DFT results

According to r2SCAN, GdHfO2N (Pnma, orthorhombic) has a bulk modulus K of 197 GPa.
At the HSE06 level, Li2BeO2 (I-42d, tetragonal) shows a calculated E_gap of 7.48 eV.
According to r2SCAN+rVV10, SnS2 (stannic sulfide) (I-42d, tetragonal) has a shear elastic modulus of 11 GPa and a Young's modulus of 28 GPa.
According to r2SCAN, Sc2BiSe (R-3m) has a formation energy per atom of -1.29 eV per atom.
At the r2SCAN level, Mo2GaC MAX phase (P63/mmc, hexagonal) shows a net magnetic moment μ of 0.00 μB/atom.
At the r2SCAN level, a neutral O vacancy in Li2CaO2 (P-3m1) (O-rich) shows an energy of formation of 7.27 eV.
According to DD-RSH-CAM with spin-orbit coupling, ZnAlSiN3 (I-42d, tetragonal) has a calculated smallest vertical gap relative to the band gap Eg, both from DD-RSH-CAM of 0.20 eV.
According to r2SCAN, Tl2Si2O7 (C2/m, monoclinic) has a shear elastic modulus of 44 GPa and a Young's modulus of 120 GPa.
According to HSE06, Zn2PCl (I-42d, tetragonal) has a calculated E_gap of 2.95 eV.
At the r2SCAN level, the Al2TeO6(010) surface (Pbcn, orthorhombic) shows a γ_surf of 1.49 J/m^2.
At the HSE06+D3 level, NiMo17S36 (Amm2) shows a cell volume per atom of 16.6 Å³/atom.
At the r2SCAN level, the TiTa2W3Re4(11-23) surface (R-3m, rhombohedral) shows a WF of 4.42 eV.
At the r2SCAN level, the (116) surface of YCo2B2 (I4/mmm) (no spin) shows a γ_surf of 2.31 J/m^2.
According to r2SCAN+rVV10, the WTeSe(0001) surface (P-6m2, hexagonal) has a γ_surf of 0.20 J/m^2.
At the r2SCAN level, CdSc2SeS3 (R-3m, rhombohedral) shows an ε_elec from r2SCAN of 6.81.
According to r2SCAN, the Y3Ni8Ge8(103) surface (I4/mmm, tetragonal) (NM calculation) has a γ_surf of 1.39 J/m^2.